## InGa₂AlAs₄ [R3m, No. 160]
r2SCAN meta-GGA results
lattice parameter a: 4.085 Å
cell length c: 80.34 Å

## Hf₄ZrN₅ [I4/mmm, No. 139]
LAK results
remark: doubtful: it includes the strain energy of another functional's geometry
ΔE_f: -1.8 eV atom⁻¹